{"formula": "Ti", "sg": "Fm-3m, cubic", "case": "+1.6% biaxial strain in the (111) plane", "xc": "optB86b-vdW", "in-plane ρλ product [10⁻¹⁶ Ω m²]": 5.314, "ρλ along the c-axis [10⁻¹⁶ Ω m²]": 5.801, "total energy per atom referenced to zero strain [meV/atom]": 4.658, "mean in-plane stress σ∥ (positive = tensile) [GPa]": 3.101}
{"formula": "fluorite-type NbH2", "sg": "Fm-3m, cubic", "case": "+1.2% uniaxial strain along [001]", "xc": "DFT (PBEsol)", "in-plane ρλ product [10⁻¹⁶ Ω m²]": 8.346, "ρλ along the c-axis [10⁻¹⁶ Ω m²]": 7.650, "total energy per atom referenced to zero strain [meV/atom]": 0.649, "uniaxial stress (+ tensile, − compressive) [GPa]": 2.274}
{"formula": "TiRhAl2", "sg": "P4/mmm, tetragonal", "case": "on the lattice of TiAgAl2", "xc": "DFT (r2SCAN)", "in-plane ρλ product [10⁻¹⁶ Ω m²]": 9.522, "ρλ along the c-axis [10⁻¹⁶ Ω m²]": 16.46}
{"formula": "fcc Cu", "case": "+1.5% biaxial strain in the (001) plane", "xc": "DFT (PBEsol)", "in-plane ρλ product [10⁻¹⁶ Ω m²]": 6.535, "ρλ along the c-axis [10⁻¹⁶ Ω m²]": 6.629, "total energy per atom referenced to zero strain [meV/atom]": 1.440, "mean in-plane stress σ∥ (positive = tensile) [GPa]": 1.542}
{"formula": "WMo2", "sg": "I4/mmm, tetragonal", "xc": "DFT (PBEsol)", "in-plane ρλ product [10⁻¹⁶ Ω m²]": 6.792, "ρλ along the c-axis [10⁻¹⁶ Ω m²]": 6.479}
{"formula": "PdTe2", "sg": "P-3m1, trigonal", "case": "+1.6% biaxial strain in the (0001) plane", "xc": "DFT (r2SCAN)", "in-plane ρλ product [10⁻¹⁶ Ω m²]": 13.68, "ρλ along the c-axis [10⁻¹⁶ Ω m²]": 16.35, "total energy per atom referenced to zero strain [meV/atom]": 4.900, "mean in-plane stress σ∥ (positive = tensile) [GPa]": 1.965}
{"formula": "TaRuRhAl", "sg": "P4mm, tetragonal", "xc": "DFT (r2SCAN)", "in-plane ρλ product [10⁻¹⁶ Ω m²]": 11.60, "ρλ along the c-axis [10⁻¹⁶ Ω m²]": 9.032}
{"formula": "Y2C", "sg": "R-3m, rhombohedral", "xc": "DFT (PBEsol)", "in-plane ρλ product [10⁻¹⁶ Ω m²]": 14.05, "ρλ along the c-axis [10⁻¹⁶ Ω m²]": 34.52}